Simulation summary

all-electron r2SCAN ΔSCF on r2SCAN+rVV10 geometries run on gaseous thiophene, S atom (bonded to 2 C), isolated-molecule calculation finished: core-level S 2p3/2 binding-energy shift (relative to S bonded to 2 H in gaseous H2S) = -0.36 eV
HSE06 ΔSCF on r2SCAN+rVV10 geometries run on clean α-Al2O3(0001), S atom (bonded to O and Al of the surface) of adsorbed atomic S, 0.73 nm⁻² coverage (remark: not checked against measurements; less sure, as electrons probably drifted into a level that the hole pulls down) finished: core-level S 2p3/2 binding-energy shift (relative to S bonded to 2 H in gaseous H2S) = -2.33 eV
HSE06 ΔSCF on r2SCAN+rVV10 geometries run on amorphous HfO2 with 6.7 OH per nm², S atom (in a molecule with no bond to the surface; bonded to 2 C) of intact adsorbed thiophene, coverage 0.84 per nm² (remark: not checked against measurements; one small patch, and a learned potential made the glass) finished: core-level S 2p3/2 binding-energy shift (relative to S bonded to 2 C in gaseous thiophene) = -0.94 eV